Calculated properties

DFT-r2SCAN gives VNi3 on an InAlAs2 (001) substrate an interfacial energy γ of 0.78 J/m2.